Calculated properties

MgO(100) with each replaced O exchanged for 2 F, 11.4 per nm², starting from the bare surface, recoil ejection of O from the surface, T = 0 K, cell area A = 1.41 nm², outward recoil ⊥ surface, O bound to 4 substrate Mg atoms, height −2.09 Å relative to the topmost atom by r2SCAN molecular dynamics (remark: not checked against measurements; it probably has to squeeze past another atom) -> threshold energy for recoil ejection 13.6 eV, ratio of the recoil energy threshold to the removal energy with atoms held fixed 1.39
Si, (Zn_Si–Zn_Si) defect complex, overall spin moment 1 μB when the defect charge is -1, 0 μB when it is -2 by HISS (remark: from an extrapolated curve; such barriers missed their lab check, and real ones can be far lower) -> Eb,p (classical, CC diagram, q = -2 before capture) 2.10 eV
monoclinic HfO2 (space group P21/c), C on O's site next to La on Hf's site, on the O site with 4 Hf neighbours at a mean 2.20 Å, net spin 1 μB at charge -2 and 0 μB at charge -3, in a metastable form at charge -3 by HISS (remark: the pair isn't bound at some charges; such values missed their lab check) -> Eem^vert (e⁻ capture, initial q = -2) 0.88 eV, vertical electron photoionization energy of the defect in charge state -3 2.89 eV
the reaction Hf(CH3O)(MeCp)2(NH3)* → Hf(CH3OH)(MeCp)2(NH2)* on Hf/N-terminated HfN(100) by r2SCAN+rVV10//rev-vdW-DF2 (remark: this method puts whole depositions too far uphill) -> ΔrE for separately adsorbed species 0.49 eV
MeOH adsorbed on β-Si3N4(10-10) with 4.5 NH2 and 4.5 NH per nm², coverage 0.76 per nm², intact by RPBE-D3//r2SCAN+rVV10 (remark: not checked against measurements) -> electronic adsorption energy ΔE_ads, exothermic negative -0.64 eV
H abstraction from CH3CH(CH3)OH* to give CH3CH(CH2)OH* and H* on Ru(0001) bearing 1.3 PhEt per nm², 1.59 nm² cell, PhEt: ethylbenzene by harmonic transition-state theory on rev-vdW-DF2 (remark: this method missed its lab check on clean surfaces' barriers; any barrier to entering the layer is left out; may be too fast, as any rise to the separated fragments isn't counted) -> decadic logarithm of the reactive sticking coefficient at 300 °C in the absence of blocking by the layer -2.8
gaseous B(OiPr)2, name: diisopropoxoboron by binary-encounter-Bethe (BEB) theory on Hartree-Fock orbitals with an ωB97M-V threshold (remark: this method missed its lab check) -> peak electron-impact total ionization cross section (TICS) 19.9 Å²
wurtzite GaN (space group P63mc), P on N's site next to interstitial F, charge +3, C1 symmetry, local vibrational mode: the 4th highest of 5, mainly a stretch of Ga-F, in a phonon gap by r2SCAN (remark: its lab check passed, but had no case like this; the structure may be metastable in r2SCAN) -> harm. freq. 453 cm^-1, mode wavenumber in the harmonic approximation (one N 1.71 Å from the defect's P labelled as ¹⁵N rather than ¹⁴N) 450 cm^-1